Calculated properties

Calculations on Sr2PdAuP2 in P-6m2 with DFT (r2SCAN) (remark: metallic, and in good metals electrons carry most of the heat) yield a bulk over shear modulus of 1.92, a longitudinal sound speed of 4.41 km/s, a transverse sound speed of 2.45 km/s, a mean sound speed of 2.72 km/s, a Debye temperature of 287 K and a minimum lattice thermal conductivity of 0.65 W/(m K). Calculations on Pt$_5$Pd$_3$ in P4/mmm with DFT (r2SCAN) (remark: metallic, and in good metals electrons carry most of the heat) yield a bulk over shear modulus of 3.71, a longitudinal sound speed of 4.22 km/s, a transverse sound speed of 1.88 km/s, a mean sound speed of 2.12 km/s, a Debye temperature of 255 K and a minimum lattice thermal conductivity of 0.72 W/(m K).